HSE06 ΔSCF on r2SCAN geometries gives an O atom (of a hydroxyl; neighbours Zn at 1.96 Å (which has 4 O), Zn at 1.99 Å (4 O), Zn at 2.16 Å (5 O); H at 0.990 Å; 0.99 Å from the defect) at an O vacancy holding two H (charge +2; as one H on metal and a hydroxyl; the missing O was bonded to 2 Ga and 1 Zn; nearest metals Ga at 1.8 Å, Zn at 1.9 Å, Ga at 2.4 Å, In at 2.8 Å and Zn at 3.6 Å) in melt-quenched amorphous InGaZnO4 (quench rate 270 K/ps) (remark: a learned potential made the glass; includes a lasting rearrangement of the glass; without the cell's charged background, about 0.2 eV higher per unit of positive charge) a XPS chemical shift ΔEb of the O 1s level relative to its mean in the defect-free film of 2.07 eV.
r2SCAN ΔSCF predicts that an O atom (neighbours Ga at 1.81 Å (which has 4 O), Zn at 1.92 Å (4 O), In at 2.23 Å (5 O); 3.45 Å from the defect) at an O vacancy (charge 0; the missing O was bonded to 2 In and 2 Zn; nearest metals In at 1.7 Å, In at 2.2 Å, Zn at 2.2 Å, Zn at 2.6 Å and In at 3.4 Å) in amorphous In-Ga-Zn oxide (In:Ga:Zn = 4:2:3) (remark: not checked against measurements; a learned potential made the glass) has a XPS chemical shift ΔEb of the O 1s level relative to its mean in the defect-free film of -0.27 eV.
PBEsol ΔSCF on r2SCAN geometries gives an added O atom (bonded to 1 Ti at 1.80 Å and 2 Hf at 2.17 to 2.24 Å; 1.8 Å into the amorphous HfO2 from the electrode's outer plane) at interstitial O (1.8 Å into the amorphous HfO2 from the electrode's outer plane) in a stack of TiN(001)/a-HfO2/TiN(001) stack with 5.2 extra O atoms per nm² (remark: atoms' shifts narrowly missed their lab check; one small model of the interface; the stack has a lower, rebuilt form; includes a wider rearrangement of the stack; atoms move off their sites; the shift's zero is unsure by a few tenths of an eV) a ΔEB(O 1s) relative to the mean EB 3 to 5.5 Å from the metal in amorphous HfO2 without the defect of -0.25 eV, an initial-state contribution to the O 1s core-level shift relative to the average line 3 to 5.5 Å from the metal in defect-free amorphous HfO2 of 0.35 eV and an O 1s ΔBE, final-state part (ref. mean line 3–5.5 Å from the metal in defect-free a-HfO2) of -0.60 eV.
PBEsol ΔSCF on HSE06 geometries gives an O atom (bonded to 1 H at 1.03 Å, 1 Si at 1.65 Å and 1 Ga at 1.94 Å; bonded to the added H; 1.8 Å into the amorphous SiO2 from the interface at the N face (000-1) of GaN) at interstitial H (charge +1; 2.4 Å into the amorphous SiO2 from the interface at the N face (000-1) of GaN) in a stack of GaN with SiO2 films on its polar faces (remark: atoms' shifts narrowly missed their lab check; one small model of the interface) an O 1s binding energy shift with respect to the same atom without the defect of 2.92 eV, an initial-state term of ΔEB(O 1s) relative to the same atom in the defect-free model of 2.71 eV and a final-state contribution to the O 1s core-level shift relative to the same atom without the defect of 0.21 eV.